Computed values

formula  space group  system  method  remark  result  expt.
LuCuSn  P63/mmc  -  r2SCAN meta-GGA  -  volume per atom 20.5 Å3/atom  -
C6O2Cl6  P-1  -  r2SCAN+D4  -  enthalpy of formation -0.23 eV per atom  -
V2F5  C2  -  HSE06 hybrid DFT  -  electronic band gap at the HSE06 level 0.21 eV  -
PtCo2Nb  P4/mmm  double counting: fixed, kelvin: 600  PBEsol+DMFT at 600 K with a fixed double counting  -  share of the density of states projected onto magnetic ions at the poorer gap edge in dynamical mean-field theory (0 if there is no gap or a wide band sets it) 0.0 %  -
Hg2Ba2Te3F2  I-4m2  -  r2SCAN meta-GGA  -  volume per atom 30.0 Å3/atom  -
CmNiAl2  Cmcm  -  r2SCAN meta-GGA  -  volume per atom 18.1 Å3/atom  -
Rh2RbTe2  I4/mmm  -  r2SCAN+rVV10  the magnetic order is undecided  magnetic moment 0.16 Bohr magnetons per atom  -
Cs2SiSe4  C2/m  -  DFT (PBE)  -  mass density 3.76 g/cc; formation energy with respect to competing phases -16 meV atom⁻¹; cohesive energy of the solid 3.25 eV per atom  -
Ni3Li5O8  Cm  -  HSE06 hybrid DFT  -  calculated band gap 2.20 eV  -
CdCaO2  Pmmn  -  HSE06 hybrid DFT  -  volume per atom 13.3 Å3/atom  -
Pb2TlMn2As2  I4mm  -  r2SCAN meta-GGA  -  maximum magnetic moment on an individual atom 3.93 μB; spontaneous magnetization 0.00 T; absolute value of the spin polarization at EF 0.0 %; energy of the lowest non-ferromagnetic order relative to the ferromagnetic state -307.2 meV per magnetic atom  -
GdPdHg  P-62m  -  r2SCAN meta-GGA  -  maximum magnetic moment on an individual atom 7.14 μB; spontaneous magnetization 1.33 T; absolute value of the spin polarization at EF 13 %; energy of the lowest non-ferromagnetic order relative to the ferromagnetic state 9 meV per magnetic atom  -
CrAlNiO4  P2/c  -  r2SCAN+U  -  calculated band gap 3.19 eV  -
Co2Cs3O5  Pm  -  r2SCAN+U  -  volume per atom 21.6 Å3/atom  -
NpPdTe  P6_3/mmc  -  DFT (PBE)  -  mass density 11.08 g/cc; cohesive energy of the solid 4.23 eV per atom; D(EF) 0.661 per eV per atom  -
beta-barium fluorozirconate  -  -  DFT (PBEsol)  -  mass density 4.80 g/cc  -
Be3Sr4Ge3F2  R3m  -  r2SCAN meta-GGA  -  modulus of elasticity in shear 45.8 GPa; E 109 GPa  -
FeBa4O5  P4/nmm  -  r2SCAN+U  -  enthalpy of formation -2.56 eV per atom  -
carborundum  P-6m2  -  DFT (PBE)  -  calculated band gap 2.23 eV  SiC (hexagonal, P63mc): band gap = 3.0 eV (293 K)
OsCrBa2O6  P-6m2  -  r2SCAN+U  -  mass density 7.50 g/cc; formation energy with respect to competing phases 14 meV atom⁻¹  -
Ba(OH)2·H2O  Pm  -  r2SCAN+rVV10  -  volume per atom 9.4 Å3/atom  -
CuRuZr2  Fm-3m  -  r2SCAN meta-GGA  -  enthalpy of formation -0.38 eV per atom  -
Hf4Ge2Te3  P6_3/mmc  -  r2SCAN+rVV10  -  magnetic moment 0.00 Bohr magnetons per atom  -
MnK2Cl3  C2/m  -  r2SCAN+U+rVV10  -  volume per atom 30.1 Å3/atom  -